Simulation summary

We ran r2SCAN on cubic strontium titanate and found that its computed widest gap near the Fermi level is 2.296 eV and its computed gap between filled and empty levels is 2.296 eV. In experiments on it, the band gap is 3.2 eV (bulk).

When a neutral copper vacancy defect ($\mathrm{Vac_{Cu}}$) (9-fold site) in hafnium copper germanide Hf$_{3}$Cu$_{4}$Ge$_{2}$ (space group P$\bar{6}$2m) (relative to the pure elements, supercell of 27 atoms) is calculated with LAK (remark: doubtful: it includes the strain energy of another functional's geometry), the defect formation energy is 0.41 eV.

When a neutral Sb vacancy (next to 4 Ga) in InGa2AsSb2 (space group P3m1) (24-atom cell) is calculated with PBEsol, the mean outward shift of the defect site's first shell of neighbours is -0.186 Å and the largest shift of a host atom is 0.832 Å.

We ran LAK on the yttrium tantalum niobium oxide Y$_{2}$TaNbO$_{8}$ (space group P2) and found that its hole mass (harmonic mean over directions) is 1.847 m_e.